Calculated properties

a regular Si-O bond near the interface of amorphous SiO2 on β-Ga2O3(-201), 1.7 Å into the amorphous SiO2 from interface 1, total charge 0, reaction: Si-O + a free H atom → Si• + H-O by r²SCAN+rVV10 (remark: one path at one site in one model; the bonds that change differ from those named; an end point may not be fully relaxed; the path dips below its start; the reactants have a lower arrangement; not checked against measurements) -> initial-state energy vs. neutral site plus a gas-phase H atom 0.13 eV